Simulation summary

crystal; symmetry; case; functional; result
FeReAs; P-62m; under 7.5 GPa pressure; GGA-PBE; volume 12.8 Å³/atom
SnZnHgS4; I-4; -1.5% [110] uniaxial strain; GGA-PBEsol; volume 23.6 Å³/atom
Ni2PtFe; Pmmm; -; LDA; "density of states within about 0.2 eV of the Fermi level 1.134 states/eV per atom; mean Fermi velocity 2.544 10⁵ m/s; spin polarisation near the Fermi level -48.27 %; largest spin moment on one atom 2.685 μB"
CdPt3; Pm-3m; -; PET-OMAD-S (machine-learned potential); volume 15.7 Å³/atom